{"compound": "hexagonal RbY2TlS4", "space_group": "P-6m2, No. 187", "method": "r2SCAN", "mean electron effective mass [m_e]": 0.85}
{"compound": "Mo2RuAl", "space_group": "P4mm", "method": "r2SCAN", "calculated band gap [eV]": 0.00}
{"compound": "trigonal Al2PAs", "space_group": "P3m1, No. 156", "system": "on the lattice of Ga2PAs", "method": "PET-OMat-S (machine-learned potential)", "lowest optical phonon at the zone centre (negative if imaginary) [cm⁻¹]": 49.08}
{"compound": "Ba2WO5", "space_group": "Pnma", "system": "+1% uniaxial strain along [001]", "method": "PET-MAD-S 1.6 (machine-learned potential)", "volume [Å³/atom]": 15.4}
{"compound": "orthorhombic TiSi2C3", "space_group": "Pmm2, No. 25", "method": "PBEsol", "formation energy [eV/atom]": -0.10}
{"compound": "monoclinic PNO2F6", "space_group": "C2/m, No. 12", "method": "rVV10", "shear modulus (Hill average) [GPa]": 8.91, "Young's modulus (Hill average) [GPa]": 23.25, "Poisson's ratio (Hill average)": 0.305}
{"compound": "rhombohedral InGa2BP4", "space_group": "R3m, No. 160", "system": "+1% biaxial strain in the (0001) plane", "method": "r2SCAN", "strain normal to the (0001) plane [%]": -0.418}
{"compound": "rhombohedral Zn2GaAl3O8", "space_group": "R-3m, No. 166", "system": "+2.4% biaxial strain in the (0001) plane", "method": "r2SCAN", "lowest optical phonon at the zone centre (negative if imaginary) [cm⁻¹]": 179.6, "mean lattice thermal conductivity at 300 K [W/(m K)]": 19.01, "lattice thermal conductivity across the c axis at 300 K [W/(m K)]": 18.20, "lattice thermal conductivity along the c axis at 300 K [W/(m K)]": 20.64, "mean lattice thermal conductivity at 300 K with a single isotope of each element [W/(m K)]": 19.39}
{"compound": "orthorhombic NiIr3Co4", "space_group": "C222, No. 21", "method": "r2SCAN", "remark": "without LO-TO splitting", "highest zone-center phonon frequency [cm-1]": 243}
{"compound": "monoclinic PbGe9", "space_group": "Cm, No. 8", "method": "r2SCAN", "volume [Å³/atom]": 24.4}
{"compound": "trigonal Hf3Pt2SSe9", "space_group": "P3m1, No. 156", "system": "+0.5% uniaxial strain along [1-100]", "method": "r2SCAN+rVV10", "volume [Å³/atom]": 23.7}
{"compound": "rhombohedral Rb3WO3F3", "space_group": "R3, No. 146", "system": "+3% shear strain between [1-100] and [11-20]", "method": "PBEsol", "calculated smallest direct gap [eV]": 4.557}
{"compound": "monoclinic Ca2Ti2SnSiO10", "space_group": "C2, No. 5", "system": "+2.25% biaxial strain in the (010) plane, other dimensions held", "method": "DSH", "calculated band gap [eV]": 5.67}
{"compound": "monoclinic CaH4O2Br2", "space_group": "C2/m, No. 12", "method": "GW (G0W0 from r2SCAN)", "calculated smallest direct gap [eV]": 7.954}
{"compound": "orthorhombic InAlNSb", "space_group": "P2221, No. 17", "method": "PBEsol", "density [g/cm³]": 5.566, "mean distance to the nearest neighbour [Å]": 2.203, "lattice constant a [Å]": 5.188, "lattice constant b [Å]": 6.238, "lattice constant c [Å]": 5.117, "mean distance from the N site to its 4 nearest neighbours [Å]": 2.074}
{"compound": "tetragonal Mg3Zn2Te5", "space_group": "I-4m2, No. 119", "method": "HSE06", "calculated smallest direct gap [eV]": 2.596}
{"compound": "cubic MgYPdAg", "space_group": "F-43m, No. 216", "method": "r2SCAN+D3(BJ)", "volume [Å³/atom]": 19.6}
{"compound": "hexagonal Ru2Cu", "space_group": "P-6m2, No. 187", "system": "on the lattice of Ru2Rh", "method": "r2SCAN", "density of states within about 0.2 eV of the Fermi level [states/eV per atom]": 0.664, "spin polarisation near the Fermi level [%]": -0.50, "largest spin moment on one atom [μB]": 1.046}
{"compound": "tetragonal AlP", "space_group": "P42/mnm, No. 136", "system": "-1.5% biaxial strain in the (100) plane", "method": "r2SCAN+D3(BJ)-ATM", "calculated band gap [eV]": 2.13, "observed": "unstrained AlP (F-43m): band gap 2.49 eV (300 K, indirect)"}
{"compound": "tetragonal CaMn2Si2N", "space_group": "I4/mmm, No. 139", "method": "MS2", "remark": "not the ground state", "density of states within about 0.2 eV of the Fermi level [states/eV per atom]": 0.651, "spin polarisation near the Fermi level [%]": -28.76, "largest spin moment on one atom [μB]": 2.348}
{"compound": "tetragonal AgInI4", "space_group": "I-4, No. 82", "method": "MACE-MPA-0 (machine-learned potential)", "shear modulus (Hill average) [GPa]": 2.55, "Young's modulus (Hill average) [GPa]": 6.48, "elastic constant C11 [GPa]": 6.68, "elastic constant C12 [GPa]": 2.04, "elastic constant C13 [GPa]": 5.47, "elastic constant C33 [GPa]": 9.75}
{"compound": "tetragonal Mo7Au", "space_group": "P4/mmm, No. 123", "method": "PBEsol", "calculated band gap [eV]": 0.00}
{"compound": "orthorhombic Ag4Hg", "space_group": "Immm, No. 71", "method": "r2SCAN", "density of states within about 0.2 eV of the Fermi level [states/eV per atom]": 0.262}
{"compound": "tetragonal Ba2Sr2P2O", "space_group": "I4/mmm, No. 139", "method": "rSCAN", "calculated band gap [eV]": 0.87}
{"compound": "monoclinic IrRh5Si4", "space_group": "C2/m, No. 12", "method": "MACE-MPA-0 (machine-learned potential)", "bulk modulus [GPa]": 215}
{"compound": "trigonal Ti6In2N", "space_group": "P-3m1, No. 164", "method": "PET-OMat-S (machine-learned potential)", "remark": "without LO-TO splitting", "highest zone-center phonon frequency [cm-1]": 547}
{"compound": "orthorhombic BTe", "space_group": "Fmm2, No. 42", "method": "PBEsol+D3(BJ)", "lowest optical phonon at the zone centre (negative if imaginary) [cm⁻¹]": 83.17}
{"compound": "BaNiSn3", "space_group": "I4mm", "system": "-2% biaxial strain in the (001) plane", "method": "r2SCAN+SOC", "volume [Å³/atom]": 25.0}
{"compound": "TiRh2Ga", "space_group": "P4/mmm", "method": "PBEsol", "lowest optical phonon at the zone centre (negative if imaginary) [cm⁻¹]": 100.3}
{"compound": "cubic Mn3ZnC", "space_group": "Pm-3m, No. 221", "method": "vdW-DF-C09", "density of states within about 0.4 eV of the Fermi level [states/eV per atom]": 0.815, "spin polarisation near the Fermi level [%]": -34.34, "largest spin moment on one atom [μB]": 2.442, "observed": "ordered moment 1.6 μB (cubic, for Mn, ferromagnetic cubic phase, between 233 K and 380 K)"}
{"compound": "rhombohedral Ba2AuO2Cl", "space_group": "R-3m, No. 166", "method": "PBEsol", "bulk modulus [GPa]": 47}
{"compound": "trigonal Ba3Sb2", "space_group": "P-3m1, No. 164", "system": "on the lattice of Ba3Bi2", "method": "DD-RSH-CAM", "calculated band gap [eV]": 0.89}